| Formula | Space group | Case | Method | Result |
|---|---|---|---|---|
| orthorhombic Sr2MgAu3Al4 | C222 | substitutional Pb on the Al site (site 1 of 3), 1 in 12 | GGA-PBEsol | substitution energy 0.9 eV |
| tetragonal Sr3Sn4Sb | I4/mcm | - | AM05 | electronic DOS in a window of about ±0.4 eV centered on the Fermi energy 0.499 states/eV per atom |
| TiIr2Al | I4/mmm | - | r²SCAN | electronic DOS in a window of about ±0.4 eV centered on the Fermi energy 0.246 states/eV per atom |
| rhombohedral Y8Sb3PTe4 | R-3m | substitutional Bi on the Sb site, 1 in 6 | r²SCAN | a-axis lattice constant 8.665 angstrom; lattice constant c 21.37 angstrom; mean dopant–neighbour distance over the 6 closest atoms 3.070 angstrom; volumetric strain based on volume per atom 0.381 % |
| monoclinic Hf2CuGe | P2_1/m | (010) slab, 11.2 Å film | GGA-PBEsol | surface energy σ 2.2 J/m² |
| orthorhombic Rb2AgVSe4 | Fddd | (100) slab, 5.9 Å film | GGA-PBEsol | largest atomic spin magnetic moment 1.786 μ_B |
| rhombohedral RhCu5 | R32 | (10-10) slab, 7.6 Å film | r²SCAN | calculated band gap Eg 0.0 eV |
| tetragonal TiAu2 | I4/mmm | substitutional Fe on the Au site, 1 in 18 | GGA-PBEsol | electronic DOS in a window of about ±0.4 eV centered on the Fermi energy 0.541 states/eV per atom; M_tot per cell 0.000 μ_B; largest atomic spin magnetic moment 0.000 μ_B |
| cubic Ag3AsO4 | P-43n | substitutional Hg on the Ag site, 8.33% Hg | OFR2 | electronic DOS in a window of about ±0.4 eV centered on the Fermi energy 0.071 states/eV per atom |
| tetragonal Pd4NiIn5 | P4/mmm | (101) slab, 12.6 Å film | HSE | electronic DOS in a window of about ±0.2 eV centered on the Fermi energy 0.314 states/eV per atom |
| TiRh3 | Pm-3m | - | WC | electronic DOS in a window of about ±0.4 eV centered on the Fermi energy 0.909 states/eV per atom |
| rhombohedral Fr2HCl | R-3m | (10-10) slab, 8.2 Å film | HSE | EA 1.1 eV |